Task: estimate the DFT (r2SCAN) result for Ca2PbSe4Sr (P4/mmm).
Answer: theoretical least direct gap 1.50 eV

Q: What does r2SCAN+U give for Mg2O8W3 (R3m)?
A: The theoretical least direct gap is 2.29 eV.